First-principles data

Q: What does HSE06 ΔSCF on r2SCAN geometries give for a Ga atom (neighbours O at 1.82, 1.84, 1.85 and 1.99 Å; nearest metal Zn at 3.13 Å; 2.27 Å from the defect) at an O vacancy (charge +2; the missing O was bonded to 1 Ga and 2 Zn; nearest metals Zn at 2.2 Å, Ga at 2.3 Å, Zn at 2.5 Å, Zn at 3.1 Å and Ga at 3.7 Å) in low-density a-InGaZnO$_{4}$ (ρ = 5.53 g/cm³) (remark: not checked against measurements; a learned potential made the glass; without the cell's charged background, about 0.2 eV higher per unit of positive charge)?
A: The ΔE$_{B}$(Ga 2p) with respect to the pristine-film Ga average is 0.09 eV.

Task: estimate the rev-vdW-DF2 with spin-orbit coupling result for bilayer PtS$_{2}$ (antiparallel, AbC AcB stacking) (at -2% biaxial strain, sites lettered from the bottom, anions in capitals) (remark: not checked against measurements).
Answer: highest valence-band energy minus the top-side vacuum energy, at 0.29 of the way from the Γ point to the K point -5.951 eV, VBM weight on layer 1 from the bottom 57 %, VBM weight on layer 2 from the bottom 43 %, energy of the conduction band bottom at 0.71 of the Γ-to-K line with the top-side vacuum level set to zero -4.875 eV, fraction of the CBM state localized on layer 1 from the bottom 30 % and fraction of the CBM state localized on layer 2 from the bottom 70 %

Task: estimate the B2GP-PLYP-D3(BJ)//ωB97X-D3(BJ) result for the gas-phase dissociative ionization e⁻ + Te(SH)2 → Te(SH) + SH⁺ + 2 e⁻ (remark: not checked against measurements).
Answer: thermodynamic threshold energy at 0 K 12.42 eV

Task: estimate the r2SCAN result for an O atom (bonded to 4 Zn at 1.98 to 2.02 Å) in amorphous ternary oxide containing indium and zinc in a mole ratio of 1 to 3 (defect-free, quenched sample 1) (remark: such values missed their lab check; a learned potential made the glass).
Answer: oxygen-17 quadrupolar coupling C_Q -2.33 MHz and electric field gradient asymmetry parameter 0.62

Task: estimate the LDA result for the monoclinic P21/c phase of Hf$_{0.5}$Zr$_{0.5}$O$_{2}$ with 6.25 cat.% Al, a compensating O-vacancy site fraction of 1.56% and an uncompensated one of 3.12% (stress-free, one quasi-random Hf15Zr15Al2O61 cell) (remark: not checked against measurements).
Answer: relative energy with respect to the ferroelectric Pca2_1 phase -10.2 meV per formula unit

Task: estimate the PBE0-D3(BJ)/SMD//B3LYP-D4 with no outer waters result for the aqueous conversion of [TiOCl2(H2O)3] (distorted octahedral, singlet) to [TiOCl2(H2O)2] (square pyramidal, singlet) (balanced by liquid water) (remark: not checked against measurements; a structure keeps a stray imaginary mode).
Answer: Gibbs energy change under standard-state conditions at 25 °C 0.3 kJ/mol

Task: estimate the ωB97X-D3(BJ) result for the transition state of the gas-phase silylation SiH2Cl2 + SiH2Cl2 → SiH2ClSiHCl2 + HCl (singlet path).
Answer: distance between the Si and Cl atoms of the bond being broken 2.50 Å, Si–Cl Mayer BO (bond being broken) 0.53, distance between the H and Si atoms of the bond being broken 1.78 Å, H–Si Mayer BO (bond being broken) 0.32, forming Si–Si bond length 2.59 Å and Mayer BO (Si-Si, forming) 0.50

Q: What does r2SCAN+rVV10 on rescaled rev-vdW-DF2 geometries give for the Pt(111) slab with a single S-for-Pt substitution at 4.6 Å depth (remark: the same calculation in rev-vdW-DF2 missed its lab check on pure metals)?
A: The E$_{f}$(S_Pt) referenced to H$_{2}$S(g) − H$_{2}$(g) and solid Pt is 0.96 eV.

Task: estimate the r2SCAN+rVV10 result for Ge2H6 adsorbed on amorphous Al2O3 with 7.2 OH per nm² (1.11 nm² cell) (remark: includes a surface proton's move; one patch of a glass that a learned potential made; the slab has a lower form).
Answer: change in the cell's dipole moment on adsorption (positive if its positive end points outward) -0.03 e Å and zero-point energy correction to the adsorption energy 0.05 eV

Task: estimate the rev-vdW-DF2 result for Mo(NH)(PF$_{3}$) bound to the (001) face of β-Mo$_{2}$N terminated by both molybdenum and nitrogen (remark: some starts fell apart, so it may be short-lived).
Answer: Bader net charge Q$_{ads}$ -1.05 e, work function change upon adsorption at one adsorbate per 1.08 nm² 0.15 eV and highest harmonic vibrational frequency of the adsorbate 3366 cm-1

Q: What does r2SCAN give for an extra Pd atom in amorphous Ti37Al27C36 (relaxed from the largest voids, mean over sites) (remark: a learned potential made the glass)?
A: The m_Pd at the local minimum is 0.0 μB and the minimum interatomic distance to Pd at its resting site is 2.26 Å.

Task: estimate the ωB97M-V//ωB97X-D3(BJ) result for the gas-phase dissociation MoCl3(NCMe)⁺ → MoCl3 + MeCN⁺ (NCMe: acetonitrile) (remark: not checked against measurements).
Answer: ΔE$_{diss}$(0 K) 5.59 eV

Task: estimate the one-shot HSE06 on r2SCAN+rVV10 orbitals and geometries result for a substrate-free HfO$_{2}$ film with a thickness of 12 cation layers, cut parallel to the (011) plane of the polar Pca21 crystal (polar axis c, with 1 × (OH⁻ added on the positive face and H⁺ added on the negative face) per 37 Å² cell) (remark: not checked against measurements; sensitive to the arrangement of H; the k-mesh can miss a band edge).
Answer: χ (bulk CBM, P⁺ surface) 2.06 eV and E$_{ea}$ relative to the bulk conduction-band edge (negatively polarised face) 0.57 eV

Task: estimate the LAK on r2SCAN geometries result for an O atom (bonded to 2 In and 2 Zn; 3.21 Å from the defect) (the lower in coupling of 2 such) at an O vacancy holding one H (charge +1; as H on metal; the missing O was bonded to 3 In and 1 Zn; nearest metals Zn at 1.8 Å, In at 2.2 Å, In at 2.3 Å, In at 2.5 Å and In at 3.6 Å) in amorphous In-Ga-Zn oxide (In:Ga:Zn = 5:1:3) (remark: such values missed their lab check; a learned potential made the glass).
Answer: oxygen-17 quadrupolar coupling C_Q 2.95 MHz

Q: What does optB88-vdW//rev-vdW-DF2 give for surface-bound SiH on IrSi (011) in the b < a < c axis setting, Si-terminated (remark: the same calculation in rev-vdW-DF2 missed its lab check)?
A: The ΔE$_{f}$ [SiH$_{4}$(g)/H$_{2}$(g) reference] is -0.81 eV.

Q: What does rev-vdW-DF2//r2SCAN+rVV10 give for the reaction [C6H5N]H* + MoF6 → [C6H5N]MoF5* + HF at a full inhibitor layer of aniline (bound by aniline → C6H6N* + ½ H2; 4.5 per nm²), less one molecule per cell, on clean TiN(100) (1.78 nm² cell) (remark: not checked against measurements; the top may be a constrained point on the way into the layer)?
A: The transition-state energy relative to the separated reactants is -0.79 eV.